Calculated properties

We ran DFT-PBEsol on B1 Cl1 Mg2 N2 [C2/c] (remark: without LO-TO splitting) and found that its highest zone-center phonon is 1739 cm-1.
We ran DFT (LDA) on Ni3 Sn4 [C2/m] (+3.6% [010]/[100] shear strain) (remark: without LO-TO splitting) and found that its highest zone-center phonon is 248 cm-1.